DFT results

When triclinic RbAuS2O8 in #2 is calculated with DD-RSH-CAM, the calculated band gap is 5.65 eV.
We ran WC on tetragonal Ba2SeS in #123 and found that its calculated band gap is 2.03 eV.
When Fe7Co in R-3m is calculated with PBEsol, the calculated band gap is 0.00 eV.
When LaPtSn in P-6m2 (-3.6% biaxial strain in the (11-20) plane, other dimensions held) is calculated with HSE06, the calculated band gap is 0.00 eV.
When tetragonal WRuNi2 in #139 is calculated with r2SCAN+rVV10, the calculated band gap is 0.00 eV.
We ran MS-B86bl on NbWTiC3 in Amm2 and found that its calculated band gap is 0.00 eV.
We ran HSE06 on hexagonal YCuAl in #189 and found that its calculated band gap is 0.00 eV.
As measured, In2O3 (bixbyite) has a band gap of 2.9 eV (direct, dipole-forbidden). We ran GW (G₀W₀@r2SCAN) on orthorhombic In2O3 in #62 and found that its calculated band gap is 1.30 eV.